Calculated properties

[DFT-PBEsol] tetragonal HfZnLi2S4 in P-42m: volume = 21 Å³/atom
[N12] monoclinic RuNaO3 in C2/m: volume = 12 Å³/atom
[PET-OMAD-S (machine-learned potential)] monoclinic Tl3K2RbI6 in C2/m: volume = 43 Å³/atom
[MACE-MPA-0 (machine-learned potential)] monoclinic ordered Sn0.25Si0.25Ge0.5Se2 in C2: volume = 30 Å³/atom